With mBJ, we obtain for SrPb5Te6 [C2/m, monoclinic] (remark: doubtful) a directionally averaged hole effective mass (harmonic mean) of 0.368 m₀.
Calculations on Mg3Cd2Zn3Se8 [Cm, monoclinic] (at 12 GPa) with LDA yield a directionally averaged hole effective mass (harmonic mean) of 0.386 m₀.
Calculations on SnC [R3m, rhombohedral] with PBEsol yield a directionally averaged hole effective mass (harmonic mean) of 0.212 m₀.
Calculations on LaScO3 [P2/c] (on the lattice of LaLuO3) with HSE06 (remark: doubtful) yield a directionally averaged hole effective mass (harmonic mean) of 1.389 m₀.
With vdW-DF2, we obtain for MoW3S7Te [P3m1, trigonal] a directionally averaged hole effective mass (harmonic mean) of 1.237 m₀.
Experiment gives unstrained As2Te3 (C2/m) a hole mass of 0.5 m_e. Calculations on monoclinic As2Te3 (+4.5% shear strain between [001] and [010]) with r²SCAN+D3(BJ) yield a directionally averaged hole effective mass (harmonic mean) of 0.145 m₀, an energy relative to the unstrained structure of 6.528 meV per atom and a shear stress σs of 1.589 GPa.
Calculations on KAuCl4 [C2/c] (on the lattice of RbAuCl4) with PBEsol yield a directionally averaged hole effective mass (harmonic mean) of 2.949 m₀.
With SG4, we obtain for CaSnTeO6 [P312, trigonal] a directionally averaged hole effective mass (harmonic mean) of 3.572 m₀.
Calculations on CdAl2O4 [P2_1/m, monoclinic] with PBEsol (remark: doubtful) yield a directionally averaged hole effective mass (harmonic mean) of 0.915 m₀.
Calculations on Na2MgCl2Br2 [Cmmm, orthorhombic] with HSE06 (remark: doubtful) yield a directionally averaged hole effective mass (harmonic mean) of 1.825 m₀.
Calculations on Lu3InO6 [R-3] with PBEsol (remark: doubtful) yield a directionally averaged hole effective mass (harmonic mean) of 2.665 m₀.
With r2SCAN, we obtain for cubic perovskite KNiF3 (-0.75% biaxial strain in the (001) plane) (remark: doubtful) a directionally averaged hole effective mass (harmonic mean) of 7.773 m₀.